At the DFT (r2SCAN) level, ordered AlSb0.6As0.4 (Cm, No. 8) shows a mass per unit volume of 4.047 g/cm³, an average distance from each atom to its closest neighbor of 2.548 angstrom, an a of 13.99 angstrom, a lattice parameter b of 4.228 angstrom, a c of 10.36 angstrom and an angle β between the conventional lattice vectors a and c of 119.5 °.